DFT results

We ran PET-MAD-S 1.6 (machine-learned potential) on tetragonal Mg2HgZnS4 (P-4m2, no. 115) and found that its lowest zone-centre optic mode frequency (negative when imaginary) is 34.62 cm^-1, its Tr(κL)/3 at 300 K is 3.624 W/m·K, its phonon thermal conductivity perpendicular to the c-axis at 300 K is 4.746 W/m·K, its lattice contribution to the c-axis thermal conductivity at 300 K is 1.380 W/m·K and its average κL at 300 K (isotopically pure) is 3.760 W/m·K.

When cubic Ag3SO4F (P-43m, no. 215) (-3% uniaxial strain parallel to [110]) is calculated with r2SCAN+D4, the computed electronic band gap is 1.2 eV.

We ran MACE-MPA-0 (machine-learned potential) on HgInNO (Pmc21) and found that its arithmetic mean of the Voigt and Reuss shear moduli is 21.95 GPa, its Young's modulus (Voigt–Reuss–Hill average) is 60.54 GPa, its Voigt-Reuss-Hill Poisson ratio ν_VRH is 0.379, its vL (polycrystal) is 3.690 km s⁻¹, its polycrystalline transverse sound velocity is 1.629 km s⁻¹ and its ΘD (elastic) is 211.5 K.

When monoclinic Mg4InGaBi2N8 (Pm, no. 6) is calculated with DFT-PBEsol (remark: without LO-TO splitting), the highest-frequency Γ mode without LO–TO splitting is 623 cm^-1.

When rhombohedral MgCdZn3O5 (R3m, no. 160) is calculated with DFT-PBEsol, the lowest zone-centre optic mode frequency (negative when imaginary) is 36.57 cm^-1, the phonon thermal conductivity perpendicular to the c-axis at 300 K is 17.64 W/m·K and the average κL at 300 K (isotopically pure) is 14.48 W/m·K.

When tetragonal CsCuC2 (P4/mmm, no. 123) is calculated with DFT-PBEsol, the arithmetic mean of the Voigt and Reuss shear moduli is 13.15 GPa, the Young's modulus (Voigt–Reuss–Hill average) is 34.38 GPa, the C11 is 24.98 GPa, the C12 is 14.80 GPa and the C13 is 0.19 GPa.

When monoclinic MoIrCuAl3 (P2/m, no. 10) is calculated with PBEsol+SOC, the DOS near EF (about ±0.2 eV) is 0.611 states/eV per atom.

We ran HISS on tetragonal MoFe3Si2 (P4/mmm, no. 123) (-0.8% uniaxial strain parallel to [001]) and found that its DOS near EF (about ±0.2 eV) is 0.254 states/eV per atom.